First-principles data

[PET-OMAD-S (machine-learned potential)] C1 Hf1 N1 W1 (space group P3m1) (remark: without LO-TO splitting): highest Γ-point phonon frequency = 724 cm-1
[PET-OMat-S (machine-learned potential)] Ba1 Mg2 Sb2 (space group P-3m1): directionally averaged lattice thermal conductivity κ_L at 300 K = 4.470 W/mK, κ_L (⊥ c, 300 K) = 4.486 W/mK, κ_L along the c axis at 300 K = 4.437 W/mK, average lattice thermal conductivity of the isotopically pure crystal at 300 K = 4.536 W/mK
[GGA-PBEsol] stannite copper zinc germanium sulfide (space group I-42m): bulk modulus B = 86 GPa
[GGA-PBE] tetragonal yttrium phosphate: formation energy per atom = -2.99 eV atom⁻¹